{"formula": "a-SiO₂ with 4.1 surface OH sites per nm²", "case": "band of the Si-O stretch of OH bonded to Si (mixed with the bend of OH bonded to Si; Si-O stretch of O bonded to Hf and Si; the higher in wavenumber of 2 such; 2 modes per cell) at the reacting site before the step O-H* + (O)2Hf(C5H5)(NMe2)* → (O)3Hf(C5H5)* + HNMe2 (earlier: HfCp(NMe2)3 binds at O-H and loses NMe2 as HNMe2, then the grafted group loses NMe2 as HNMe2 to another O-H), 1.5 nm² cell", "xc": "rev-vdW-DF2", "remark": "not checked against measurements; one small patch, and a learned potential made the glass", "IR band intensity per simulation cell (electric field along the surface normal) [km/mol]": 11}